Computed values

We ran optB86b-vdW on r2SCAN geometries on vacancy-mediated migration of rhenium in cubic platinum dialuminide in Fm-3m, No. 225 (on Al's site, paired with a vacancy of Al) (remark: a structure wasn't relaxed in its final electronic state) and found that its local magnetic moment on Re in the transition state is 0 Bohr magnetons.